pristine Mo(110), reaction imidazole → N2C3H3* + H* (by N-H scission), in-plane cell area 1.12 nm², pressure of the gas 10 Pa; transition-state theory on optB88-vdW//r2SCAN+rVV10 (remark: r2SCAN+rVV10 missed its lab check on sticking probabilities; with estimated vibrations); log10 of the rate constant of the reaction from the adsorbed state in s⁻¹ (250 °C): 5.3
gaseous AlCl(NEt2), name: chloro(diethylamido)aluminium; ωB97X-D3(BJ); Al-Cl distance: 2.124 Å; Al-N distance: 1.783 Å; Cl-Al-N angle: 115 degrees
magnesia (MgO) [Fm3̄m], vacancy-vacancy pair (VO–VO), lowest-energy configuration for each charge state; r²SCAN (remark: the pair may not be bound; a doubtful electronic state; not checked against measurements); transition level above valence band (+2/+1): 2.59 eV; pressure coefficient of the transition level's height above the valence band (+2/+1): -15 meV/GPa; pressure coefficient of the transition level's depth below the conduction band (+2/+1): 76 meV/GPa
amorphous SiO₂ surface with 4.1 OH groups per nm², band of the bend of OH bonded to Si (the 4th highest in wavenumber of 4 such; 4 modes per cell) at the reacting site before the step O-H* + HfCl4 → O-HfCl3* + HCl, 1.5 nm² supercell; PBEsol (remark: not checked against measurements; one small patch, and a learned potential made the glass; rough, from few k-points); infrared intensity (per cell, summed over both in-plane directions): 1100 km/mol